First-principles data

ωB97M-V//ωB97X-D3(BJ) gives the ionizing collision of an electron with a free CHF2CF2CHF2 molecule producing CHF2CF2CF2 + H⁺ + 2e (parent molecule: 1,1,2,2,3,3-hexafluoropropane) a minimum energy thermochemically required for the reaction at 0 K of 17.80 eV.

PBEsol + transition-state theory with r²SCAN vibrations gives orthorhombic Si2Ti in Fddd, no. 70 (stoichiometric crystal, with a the shortest axis and c the longest) (remark: the same calculation in r2SCAN missed its lab check on diffusion in compounds; leaves out a mechanism that could be faster; a lower path may exist) an activation energy for net-transport (non-tracer) diffusion of whole formula units along the c axis at 300 °C of 5.09 eV, a log10 of the mass-transport (not tracer) diffusion coefficient of whole formula units in cm²/s at 100 °C along the c axis of -66.9, a log10 of the mass-transport (not tracer) diffusion coefficient of whole formula units in cm²/s at 300 °C along the c axis of -43.0 and a log10 of the mass-transport (not tracer) diffusion coefficient of whole formula units in cm²/s at 400 °C along the c axis of -36.3.

LDA on r²SCAN+rVV10 geometries gives (111)-oriented polar orthorhombic Hf0.5Zr0.5O2 (space group Pca2_1) between short-circuited (0001)-oriented cobalt electrodes (6 cation planes thick, ordered alloy, hcp Co strained to fit the film, abrupt single-domain model, polarization counted from cubic fluorite) (remark: the same calculation in r2SCAN+rVV10 missed its lab check; includes any change in the interface's bonding) a change in electron Schottky barrier height on polarization reversal (P away from minus toward the electrode) of 0.02 eV.

r²SCAN+rVV10//rev-vdW-DF2 gives the reaction CH3N(C)CH* → CH3NC* + CH* on Ru(0001) (remark: the same calculation in rev-vdW-DF2 missed its lab check) a forward activation barrier from the adsorbed reactant of 0.46 eV.

DFT-r2SCAN gives wz-AlN with a cation-site Sc concentration of 33.3% ((0001) film at -2% biaxial strain, one quasi-random Al32Sc16N48 cell, uniform polarization reversal through the layered hexagonal structure) (remark: not checked against measurements) a polarization switching barrier of 389.2 meV per formula unit and a relative energy of the reversed state (initial state = 0, dopants not redistributed) of 1.4 meV per formula unit.

CCSD(T)//ωB97X-D3(BJ) predicts that gaseous IrF(NH2) (name: amidofluoroiridium) (remark: not checked against measurements; a ground state's spin is unsure) has an adiabatic IE of 9.15 eV, an EA_vert of 1.59 eV and an adiabatic electron affinity EA_ad of 1.92 eV.

PBE0-D3(BJ) on r²SCAN+rVV10 geometries gives the reaction Ge-O + HF → Ge-F + H-O of one molecule with one Ge-O bond in amorphous GeO2 network (at one 1.77 Å bond picked for a low product, with the attacked Ge bonded to 4 O, and the leaving O to 2 Ge at an angle of 114° to the bond) (remark: not checked against measurements; a learned potential made the glass) an energy of the pre-reaction complex relative to the gas-phase molecule and the bare glass of -0.16 eV.

DFT-r2SCAN gives a Zn atom (bonded to 4 O; 3.43 Å from the defect) at an O vacancy holding two H (charge 0; as two H on metals; the missing O was bonded to 1 In, 1 Ga and 1 Zn; nearest metals Zn at 2.6 Å, In at 2.6 Å, Ga at 2.7 Å, Zn at 2.9 Å and Zn at 3.2 Å) in a-InGaZnO4 (low density, 5.53 g/cc) (remark: not checked against measurements; a learned potential made the glass; with the core hole its sign may differ) an initial-state Zn 1s binding energy relative to the average for zinc in the defect-free film of 0.15 eV and a Zn 1s binding energy shift without final-state effects, relative to the same atom in the absence of the defect of 0.02 eV.

r²SCAN+rVV10//rev-vdW-DF2 predicts that CH3 adlayer/MoSi2(10-11) (hexagonal phase, Si-terminated) (1.07 nm² cell) (remark: not checked against measurements; the surface itself rearranges; at best metastable in rev-vdW-DF2) has a mean adsorption energy (per adsorbate, negative for favorable adsorption) at a surface density of 12.2 nm⁻² of -1.70 eV.

HSE06 ΔSCF on r²SCAN+rVV10 geometries predicts that a Si atom (in a molecule with no bond to the surface; bonded to 3 H and N) of intact adsorbed SiH3(NiPr2) on OH-terminated α-cristobalite SiO2(101) bearing 4.9 single Si–OH groups per square nanometer (coverage 0.61 per nm²) (remark: its lab check passed, but had no case like this) has a Si 2p3/2 core ionization energy (relative to the vacuum level of the surface with no adsorbate, calibrated using one experimental peak) of 106.77 eV and a XPS chemical shift of Si 2p3/2 from the substrate component of -1.92 eV.

r²SCAN+rVV10 predicts that wz-AlN with a cation-site In concentration of 8.33% ((0001) film at -3% biaxial strain, one quasi-random Al44In4N48 cell) has an effective coordination number (ECN) of Al of 4.0, an average first-shell bond length of Al of 1.866 angstrom, an effective coordination number (ECN) of In of 4.0, an average first-shell bond length of In of 2.077 angstrom, an effective coordination number (ECN) of N of 3.9 and an average first-shell bond length of N of 1.874 angstrom.

r²SCAN ΔSCF on r²SCAN+rVV10 geometries gives a C atom (in CH3; bonded to 3 H, and to Si of the surface) of reacted ZnMe2 (split into CH3Zn (on Co) and CH3 (on Si)) on bare CoSi2(111), ending in a Si-Co-Si trilayer (coverage 0.91 per nm²) (remark: not checked against measurements; other products may be lower) a core-level C 1s binding-energy shift (relative to C bonded to 3 H and Zn in gaseous ZnMe2, after adding the adsorbate-free surface's work function) of -1.11 eV, an initial-state part of the C 1s shift (relative to C bonded to 3 H and Zn in gaseous ZnMe2, after adding the adsorbate-free surface's work function) of 1.32 eV and a final-state (screening) part of the C 1s shift (relative to C bonded to 3 H and Zn in gaseous ZnMe2, after adding the adsorbate-free surface's work function) of -2.43 eV.

r²SCAN+rVV10 predicts that a C atom (bonded to H, 2 C and Ru, and to Ir of the surface) of intact adsorbed Ru(EtCp)2 on clean Ir(111) (coverage 0.98 per nm²) (remark: partly dissociated, with a bond stretched by over 18%; at best metastable, as a reacted form is lower) has a bond length d(C-H) of 1.33 angstrom, a length of the C–C bond of 1.47 angstrom, a bond length d(C-Ru) of 2.20 angstrom, a C–Ir bond length to the surface of 2.07 angstrom and a height above the topmost non-hydrogen atom of the adsorbate-free surface of 2.2 angstrom.

r²SCAN+rVV10 predicts that charge-compensated Mg-doped tetragonal HfO2 (P42/nmc) with Mg on 3.12% of cation sites and vacancies on 1.56% of O sites (clamped to the polar phase's (111) plane at -1% biaxial strain, in its own lowest orientation, one quasi-random Hf31MgO63 cell) (remark: the tetragonal cell is distorted, and is tetragonal only on average) has a density of 10.351 g/cc and an effective polar phonon frequency of 235 cm-1.

DFT-HSE06 predicts that Nb on Hf's site in free-standing monolayer 1T-HfS2 (remark: such sites, shapes and spins missed their lab check) has a total magnetic moment (spin only) in charge state +1 of 0.0 μB, a nearest-neighbour Nb–S distance in charge state +1 of 2.42 angstrom, a q_Bader(Nb), charge state +1 of 2.17 e, a total magnetic moment (spin only) in charge state 0 of 1 μB, a nearest-neighbour Nb–S distance in charge state 0 of 2.46 angstrom and a q_Bader(Nb), charge state 0 of 1.96 e.

transition-state theory on HSE06-D3(BJ)//r²SCAN+rVV10 gives the reaction Hacac → acac* + H* (by O-H scission; Hacac = acetylacetone (enol)) on a-WO3 surface (4.1 OH nm⁻²) representing the native oxide of tungsten (1.46 nm² cell, gas at 10 Pa) (remark: r2SCAN+rVV10 missed its lab check on sticking probabilities; from a constrained structure, not a true saddle; one patch of a glass that a learned potential made; the product can fall back, so it assumes a further step that takes 1 s; with estimated vibrations) a common logarithm of the net per-site reaction rate in s⁻¹ at 150 °C, competition from other reactions ignored of -2.0, a common logarithm of the net per-site reaction rate in s⁻¹ at 250 °C, competition from other reactions ignored of -4.4, a common logarithm of the net per-site reaction rate in s⁻¹ at 350 °C, competition from other reactions ignored of -6.0 and a common logarithm of the net per-site reaction rate in s⁻¹ at 450 °C, competition from other reactions ignored of -7.2.

HSE06 + one-dimensional multiphonon theory gives the point defect Co(i) in alpha-Al2O3 (net spin 2 μB at charge +1 and 1 μB at charge 0) (remark: one charge is never the lowest (negative U); from an extrapolated curve; other routes probably dominate; such values missed their lab check badly, and real capture can be far faster) a direct nonradiative multiphonon electron capture cross section at T = 300 K, initial charge state +1 of 9.6e-24 cm², a direct nonradiative multiphonon electron capture cross section at T = 450 K, initial charge state +1 of 2.1e-22 cm², an electron trapping coefficient at 300 K via direct multiphonon emission, trap charge state +1 prior to capture of 1.8e-16 cm³/s and a local Arrhenius activation energy of the electron-capture cross-section σn at about 300 K, trap charge +1 before capture of 0.23 eV.

DFT-HSE06 gives vacancy-mediated chlorine diffusion on the oxygen sublattice in cassiterite (O2Sn) (path: the lowest for long-range travel, charge +3) (remark: a rival form or path lies close; not checked against measurements) a migration volume (positive if pressure raises the barrier) of 0.5 Å^3, a strain derivative of the migration barrier for biaxial strain in the (001) plane (tensile positive) of 35 meV/%, a minimum strain derivative of the migration barrier over orientations, uniaxial stress along [100] (tensile strain positive) of -13 meV/% and a highest change in migration barrier per unit tensile strain over all orientations, uniaxial stress along [100] of 28 meV/%.

HSE06 band edges on the r²SCAN+rVV10 line-up predicts that a shorted MIM capacitor with a wurtzite GaN(0001) dielectric and Cr(110) electrodes (8 cation planes thick, bcc Cr strained to fit the film, single domain) (remark: this method missed its lab check; an interface reacted; sensitive to spin; carriers spilled into the film in r2SCAN+rVV10, so barriers and fields reflect a pinned band edge, not the interface; in GaN, electron barriers came out too high and hole barriers too low) has an electron injection barrier at the electrode from which the polarization points away of 0.28 eV, a Φn (P pointing toward the interface) of 1.81 eV, a p-type SBH (polarization away from the interface) of 2.95 eV and a hole SBH at the interface on the head side of the polarization vector of 1.42 eV.

HSE06//r²SCAN+rVV10 gives the initially bare surface of amorphous HfO2 with sulfur replacing 2.5 oxygen atoms per square nanometer (1.20 nm² cell) (remark: a rebuilt layer, which a real surface needn't reach; one patch of a glass that a learned potential made) a ΔE_vac vs. the unmodified surface (referenced to the potential deep in the slab) of 0.33 eV.

rev-vdW-DF2 gives the band of the Ge-Si stretch of SiH2 bonded to Ge and Si (mixed with the motion of the slab's own bonds; one mode per cell) at the reacting site after the step Si2H6(g) → Si2H5* + H* (at the two atoms of one dimer (bare Si and bare Ge)) on (2×1) reconstruction of clean Si(001) (2.4 nm² cell) (remark: the product may have lower forms) an avg. bond length (stretching bonds) of 2.397 angstrom.

PBEsol ΔSCF on r²SCAN+rVV10 geometries gives a C atom (in C4H11NSi; bonded to 2 H and Si, and to Si of the surface) of reacted SiMe3(NMe2) (split into C4H11NSi (on N and Si), H (on N) and CH3 (on Si)) on adsorbate-free β-Si3N4(0001) (coverage 0.67 per nm²) (remark: its lab check passed, but had no case like this; the surface is metastable, as it has a lower form; other products may be lower) a C 1s core ionization energy (relative to the vacuum level of the surface with no adsorbate, calibrated using one experimental peak) of 289.69 eV.

HSE06 + transition-state theory with a kT/h prefactor gives a Si dangling bond (backed by two N and one O) near the interface of Si2N2O on Si(001) (3.5 Å into the amorphous Si2N2O from interface 1, total charge 0, reaction: Si• + H2O → Si-OH + H) (remark: one path at one site in one model; the released atom ends up bonded, not free; not checked against measurements) a log10(kf/s⁻¹) with zero-point energy correction at 125 °C of 0.3, a log10(kf/s⁻¹) with zero-point energy correction at 400 °C of 5.7, a zero-point-corrected log10 of the reverse reaction rate in s⁻¹ at 125 °C of -2.9 and a zero-point-corrected log10 of the reverse reaction rate in s⁻¹ at 400 °C of 3.8.

HSE06 on r²SCAN+rVV10 geometries gives perovskite SrTiO3 with 2 N substituting for O and 1 O vacancy per 4 formula units (lowest arrangement found, stress-free, space group P1) (remark: not checked against measurements) a calculated band gap of 2.92 eV.